Compound & System & Theory & Remark & lg(k/s⁻¹) at 200 °C & lg(k/s⁻¹) at 300 °C & lg(k/s⁻¹) at 400 °C \\
\hline
N in-diffusion at the Si-terminated (10$\bar{1}$1) surface of hexagonal MoSi$_{2}$ & 5.6 N/nm² (4/cell), weakest-bound adatom, surface → subsurface (≤ 2.15 Å deep), most stable site of each, rest on the surface & RPBE + harmonic transition-state theory on rescaled rev-vdW-DF2 geometries and vibrations & not checked against measurements; the layer reconstructs the surface, and other reconstructions may be lower; metastable, as a structure with another adatom moved lies lower; a whole plane shifted sideways, so it may depend on the slab's size; a lower route may have been missed; the saddle leads to a state with another adatom moved & 2.3 & 4.1 & 5.4 \\